DFT results

Within LAK, Ru4Al3Si (space group Pmmm) is found to have a ΔH_f of -0.8 eV atom⁻¹.
TiLuNO2 (space group I2_12_12_1) was studied in r²SCAN+rVV10, where its ΔH_f equals -3.0 eV atom⁻¹.
Within r2SCAN meta-GGA, Zr6ZnP2 (space group P-62m) is found to have a ΔH_f of -0.8 eV atom⁻¹.
Within r2SCAN meta-GGA, V2CrS6 (space group P-31m) (remark: doubtful: it includes the strain energy of another functional's geometry) is found to have a ΔH_f of -0.9 eV atom⁻¹.
Within r2SCAN meta-GGA, the cadmium tin sulfide CdSnS2 (space group C2/m) is found to have a ΔH_f of -0.6 eV atom⁻¹.
Within AM05, intermetallic HfIr (space group P4/mmm) is found to have a ΔH_f of -0.9 eV atom⁻¹. Experiment gives HfIr (phase not stated) a formation enthalpy of -196.1 kJ/mol (crystal structure not reported).
intermetallic Sc2CdIn (space group Fm-3m) was studied in r²SCAN+SOC, where its ΔH_f equals -0.5 eV atom⁻¹.
Within DFT-LDA, BeHg2Se2Te (space group Imm2) (remark: doubtful: it includes the strain energy of another functional's geometry) is found to have a ΔH_f of -0.3 eV atom⁻¹.
Within DFT (PBEsol), the magnesium calcium sulfide MgCaS2 (space group R-3m) is found to have a ΔH_f of -1.8 eV atom⁻¹.
Within RPA@r²SCAN, intermetallic Nb2In (space group I4/mmm) is found to have a ΔH_f of 0.0 eV atom⁻¹.
the hafnium tantalum nitride Hf2Ta3N4 (space group P-3m1) was studied in vdW-DF-cx (remark: doubtful: it includes the strain energy of another functional's geometry), where its ΔH_f equals -1.6 eV atom⁻¹.
Ga4InP4Sb (space group R3m) was studied in HSE06 hybrid DFT (remark: doubtful: it includes the strain energy of another functional's geometry), where its ΔH_f equals -0.4 eV atom⁻¹.
intermetallic ZnZr2Ti (space group P4/mmm) was studied in HSE06 hybrid DFT (remark: doubtful: it includes the strain energy of another functional's geometry), where its ΔH_f equals -0.1 eV atom⁻¹.
Within r²SCAN+D3(BJ), CdZn3Te4 (space group Pmm2) (remark: doubtful: it includes the strain energy of another functional's geometry) is found to have a ΔH_f of -0.5 eV atom⁻¹.
Within r2SCAN meta-GGA, intermetallic Ag4SnIn (space group P4/mmm) is found to have a ΔH_f of 0.0 eV atom⁻¹.
Cs2AgIrCl6 (space group Fm-3m) was studied in DFT (PBEsol), where its ΔH_f equals -1.2 eV atom⁻¹.